According to r2SCAN+rVV10, Ti<sub>2</sub>SiC MAX phase has a volume of 12.8 Å³/atom. According to r2SCANh, triclinic Al<sub>31</sub>BC<sub>16</sub>Se<sub>8</sub>S<sub>8</sub> (space group P1) has a volume of 15.6 Å³/atom.